Simulation summary

r2SCAN shifted to the HSE06 gap + SOC gives Ba2Ag5BiS6 [C2/m] an index of refraction at 589 nm along a principal axis tilted 24° from a of 3.03, a refractive index along the b axis at 589 nm of 3.10 and a refractive index (589 nm, 29° from c) of 3.59.

r2SCAN shifted to the HSE06 gap gives monoclinic Gd₄N₂S₃ [C2/m, monoclinic] a refractive index (589 nm, 53° from c) of 2.58, an index of refraction at 589 nm along a principal axis tilted 14° from a of 2.61 and a refractive index along the b axis at 589 nm of 2.63.

r2SCAN+rVV10 shifted to the HSE06 gap predicts that LaAuS2 [Pc] has a refractive index n for 589 nm light polarised nearly normal to the b–c plane of 2.49, a refractive index along the b axis at 589 nm of 2.52 and a refractive index (589 nm, 9° from c) of 2.74.

r2SCAN shifted to the HSE06 gap gives monoclinic AuIrSe₄ [P2/m, monoclinic] a refractive index n for 589 nm light polarised nearly normal to the b–c plane of 3.83, a refractive index (589 nm, 5° from c) of 4.95 and a refractive index along the b axis at 589 nm of 5.28.